Calculated properties

Formula	Space group	Case	Method	Result
C4 N3 Na1	P1̄	O on the N site (site 1 of 3), 1 of 18 replaced	HSE06 hybrid DFT	lattice constant a 3.831 Å; lattice constant b 7.798 Å; lattice constant c 9.250 Å; mean distance from the doped site to its nearest neighbour 1.196 Å; change in volume per atom 0.074 %
TiNbSi4	C2/m	-	r2SCAN meta-GGA	lattice constant a 13.82 Å; lattice constant b 3.529 Å; lattice constant c 7.172 Å; β of the conventional cell 90.07 °
Se2 Te1	C2/m	-	r2SCAN+D3(BJ)	lattice constant a 8.041 Å; lattice constant b 3.944 Å; lattice constant c 5.336 Å; density 5.609 g/cm³; mean distance to the nearest neighbour 2.546 Å; β of the conventional cell 92.31 °
Mo-Al compound MoAl	Fd3̄m	-	r2SCAN meta-GGA	lattice constant a 6.199 Å; density 6.856 g/cm³; mean distance to the nearest neighbour 2.684 Å; shortest distance between two atoms 2.684 Å
Ge5 Si11	P3m1	-	r2SCAN meta-GGA	lattice constant a 3.878 Å; lattice constant c 25.64 Å
Ca₂Ni₃P₄ (calcium nickel phosphide)	P4̄m2	-	r2SCAN meta-GGA	lattice constant a 3.879 Å; lattice constant c 9.155 Å
In₅GaN₆ (indium gallium nitride)	Cm	-	r2SCAN meta-GGA	lattice constant a 12.81 Å; lattice constant b 3.481 Å; lattice constant c 8.260 Å; β of the conventional cell 104.8 °
orthorhombic BeSiN2	Pna21	Cu substituting for Si, 1 in 8	r2SCAN meta-GGA	lattice constant a 4.997 Å; lattice constant b 5.763 Å; lattice constant c 4.696 Å; mean distance from the doped site to its 4 nearest neighbours 1.896 Å; change in volume per atom 1.389 %